DFT results

Within HISS, interstitial oxygen in amorphous InGaZnO₄ (site relaxing to a peroxide at q = 0, with O–Ga = 1.84 Å and O–In = 2.18 Å on one O, O–Zn = 1.98 and 2.02 Å on the other) (remark: a learned potential made the glass; not checked against measurements, and a related check on crystals missed; one site in one model) is found to have a transition level (0/-2) below E_c of 1.34 eV and a transition level (0/-2) above E_v of 2.21 eV.